compound	system	method	remark	energy relative to the bulk monoclinic (P21/c) phase and free H2O at 0 K [meV per cation]	energy of the crystal that it was cut from relative to the bulk monoclinic (P21/c) phase [meV per cation]
free-standing (110) slab of nonpolar orthorhombic (Pbcn) Hf₀.₅Zr₀.₅O₂ with 4 cation layers	indexed using lattice parameters 5.0, 5.7 and 5.2 Å, alternating planes of hafnium and zirconium, uptake of 2 H₂O per 39 Å² cell on each face	LDA on r²SCAN+rVV10 geometries	not checked against measurements	141.8	194.3